{"compound": "La3Al4Ge2", "space_group": "P-62m", "method": "DFT-HSE06", "remark": "doubtful: it includes the strain energy of another functional's geometry", "ΔEf [eV/atom]": -0.67}
{"compound": "Ge2BiAsTe5", "space_group": "Cm, no. 8", "method": "DFT (LDA)", "remark": "doubtful: it includes the strain energy of another functional's geometry", "ΔEf [eV/atom]": 0.00}
{"compound": "Sc6Al2CO", "space_group": "Fm-3m, no. 225", "method": "DFT-HSE06", "ΔEf [eV/atom]": -1.16}
{"compound": "FeIn3", "space_group": "P42/mnm", "method": "DFT (LDA)", "remark": "doubtful: it includes the strain energy of another functional's geometry", "ΔEf [eV/atom]": -0.03}
{"compound": "TiTa3Zr2N6", "space_group": "R32", "method": "DFT-r2SCAN", "ΔEf [eV/atom]": -1.56}
{"compound": "TiNiZnIn", "space_group": "F-43m, no. 216", "method": "DFT-r2SCAN", "ΔEf [eV/atom]": -0.23}
{"compound": "Ti8Si5C", "space_group": "I-4, no. 82", "method": "PET-OMat-S (machine-learned potential)", "ΔEf [eV/atom]": -0.60}
{"compound": "Al2ZnGeO6", "space_group": "R3, no. 146", "method": "SevenNet-0 (machine-learned potential)", "ΔEf [eV/atom]": -2.30}
{"compound": "In2Al5As4Bi3", "space_group": "R3m", "method": "DFT-PBEsol", "ΔEf [eV/atom]": -0.11}
{"compound": "RbNbF3", "space_group": "Pm-3m", "method": "DFT-HSE06", "remark": "doubtful: the cells may be in different spin or electronic states, so their differences needn't come from the stated change", "ΔEf [eV/atom]": -2.06}
{"compound": "InAl2AsP2", "space_group": "P3m1", "method": "MS1", "ΔEf [eV/atom]": -0.54}
{"compound": "ZrNbIn", "space_group": "I4mm, no. 107", "method": "PET-OMat-S (machine-learned potential)", "ΔEf [eV/atom]": -0.05}